Crystal & Symmetry & Method & Result \\
\hline
Ti2TaZn & P4/mmm & r²SCAN & ρλ along the worst axis 14.7 ×10⁻¹⁶ Ω m² \\
RbZnIn$_{2}$Br$_{5}$ & I4/mcm & r²SCAN+rVV10 shifted to the HSE06 gap & calculated absorption onset relative to the band gap 0.02 eV; photon energy hν at the 10 per micron onset of direct absorption 3.57 eV; 589 nm absorption coefficient due to k-conserving transitions 0.00 per μm; ideal solar conversion efficiency of a 0.5 micron thick PV cell without phonon-assisted absorption 7.5 % \\
lawsonite (CaAl$_{2}$Si$_{2}$O$_{7}$(OH)$_{2}$·H$_{2}$O) & Pnma & r²SCAN & EFG tensor eigenvalue V$_{zz}$ for Ca -1.42 ×10²¹ V/m²; Ca quadrupolar asymmetry parameter η$_{Q}$ 1; magnitude of C$_{Q}$(Ca) 1.40 MHz; Ca NQR frequency ν$_{NQR}$ (highest line) 0.268 MHz \\
Co3PtAl4 & P4/mmm & r²SCAN+SOC & m$_{orb}$(Pt) for M ∥ c 0.022 Bohr magnetons; orbital contribution to the Pt magnetic moment with spins oriented along the a axis -0.001 Bohr magnetons \\